Simulation summary

When Mg6CdZnSe8 [C2/m] is calculated with SCAN, the calculated smallest valence-to-conduction band gap at the same k-point is 1.074 eV. When ZnGeN2 [#14] (-1.5% biaxial strain in the (001) plane) is calculated with MACE-MPA-0 (machine-learned potential), the strain energy Es is 4.817 meV atom⁻¹ and the direction-averaged in-plane stress σip (positive for tension) is -4.195 GPa.